{"formula": "MgCaLi₂Cl₆", "sg": "C2/c", "case": "temperature: 300", "xc": "Boltzmann equation in PET-MAD, on a structure that the potential relaxed and DFT didn't", "fractional contribution of the wave-like channel to κ_ph at T = 300 K from the BTE using a machine-learning potential (MLP) [%]": 32, "four-phonon scattering fraction for heat-carrying phonons at 300 K (BTE, MLIP) [%]": 17, "phonon mean free path at 50% cumulative lattice thermal conductivity at 300 K (BTE, machine-learning potential) [nm]": 10.9}
{"formula": "CdCa₂As₂", "sg": "Cmc2₁", "case": "temperature: 300", "xc": "Boltzmann equation in PET-MAD, on a structure that the potential relaxed and DFT didn't", "fractional contribution of the wave-like channel to κ_ph at T = 300 K from the BTE using a machine-learning potential (MLP) [%]": 11, "four-phonon scattering fraction for heat-carrying phonons at 300 K (BTE, MLIP) [%]": 7, "phonon mean free path at 50% cumulative lattice thermal conductivity at 300 K (BTE, machine-learning potential) [nm]": 22.6}